{"compound": "Y2NiGa2", "space_group": "C2/m", "method": "r²SCAN", "elastic constant (C11) [GPa]": 125, "elastic constant (C12) [GPa]": 55.6, "elastic constant (C13) [GPa]": 52.6, "elastic constant (C22) [GPa]": 147, "elastic constant (C23) [GPa]": 70.4, "elastic constant (C33) [GPa]": 135}
{"compound": "Pd2PtGe", "space_group": "Fmmm", "method": "r²SCAN", "mean Bader basin volume (Pd) [Å³]": 15.2, "mean Bader basin volume (Pt) [Å³]": 17.5, "mean Bader basin volume (Ge) [Å³]": 12.3}